DFT results

When YGaAl2 [P4/mmm] is calculated with DFT (PBEsol), the atomic volume is 19 Å³ per atom.
When SnSiO4 [Cmmm] is calculated with r2SCAN meta-GGA, the atomic volume is 10 Å³ per atom.